Simulation summary

PBEsol+SOC predicts that trigonal Cu3Nb2S8 (P-3m1, #164) has a magnetic moment of 0.12 μB per atom. LAK gives CdSnO3 (R-3c) (+2% biaxial strain in the (0001) plane) an onset of strong absorption (10 per μm) of 3.382 eV, a reflectance at 589 nm of 14.09 %, a refractive index at 589 nm of 2.200, an extinction coefficient at 589 nm of 0.053, a refractive index at 193 nm of 2.259 and an extinction coefficient at 193 nm of 0.666. r2SCAN+rVV10 predicts that orthorhombic Al3Ga4N4P3 (Imm2, #44) (uniaxial strain ∥ [010]: +4.5%) has a volume of 14.8 Å³ per atom. PET-OMAD-S (machine-learned potential) predicts that rhombohedral GaAl3BN5 (R3m, #160) (remark: without LO-TO splitting) has a highest zone-center phonon of 1102 cm⁻¹.